1. chalcopyrite CdSiAs2 [I-42d]: PBE+D2 mh* (harmonic average over directions) 0.075 m_e
2. Sc4YInN6 [Pm]: revPBE calculated VBM–CBM gap 0.57 eV
3. Cs2RbF3 [I4/mmm]: SevenNet-l3i5 (machine-learned potential) lowest q = 0 optical phonon frequency ν_opt (minus sign if imaginary) 38.49 cm⁻¹
4. chalcopyrite CuInTe2, +1.5% biaxial strain parallel to (100), zero out-of-plane strain: SevenNet-l3i5 (machine-learned potential) strain energy 3.926 meV/atom, mean biaxial stress (tension positive) 1.302 GPa
5. In2GaAlSb4 [Fmm2], -1.5% biaxial strain in the (001) plane: PBE cell volume per atom 32.7 Å³ per atom
6. InB5N6 [P-62m], at 2 GPa: rev-vdW-DF2 average electron effective mass 0.33 m_e
7. IrNiGe2 [Pmn21]: PBE longest Ir–neighbour distance in the first coordination sphere 3.047 angstrom
8. AsS [P63/mmc]: r2SCAN+rVV10 (remark: doubtful: it includes the strain energy of another functional's geometry) ΔE (vs. P21/c phase) 515.0 meV/atom